Computed values

crystal	symmetry	functional	largest atomic moment [μB]	magnetisation [T]	size of the spin polarisation at Fermi level [%]	lead of parallel spins over the best other order [meV per magnetic atom]
ordered MnSb<sub>0.75</sub>As<sub>0.25</sub>	P-6m2	r²SCAN	3.91	1.06	8	11